With r2SCAN, we obtain for SrPtPoO6 (P312) a distance to the next valence band of 0.05 eV.
Calculations on La2O6W (C2/c) with r2SCAN yield a distance to the next valence band of 0.22 eV.
Calculations on CdTe (P6422) with r2SCAN+rVV10 yield a distance to the next valence band of 0.37 eV.
With r2SCAN+rVV10, we obtain for C10H26IKN2O6 (P-1) a distance to the next valence band of 0.00 eV.
Calculations on LaSCl (lanthanum sulfide chloride) (P21/c) with r2SCAN+rVV10 yield a distance to the next valence band of 0.00 eV.
With r2SCAN, we obtain for BaK2O4Zn2 (C2/m) a distance to the next valence band of 0.04 eV.
Calculations on BaPPd (P21/c) with r2SCAN+rVV10 yield a distance to the next valence band of 0.13 eV.
With r2SCAN+rVV10, we obtain for La2MgS4 (Pnma) a distance to the next valence band of 0.00 eV.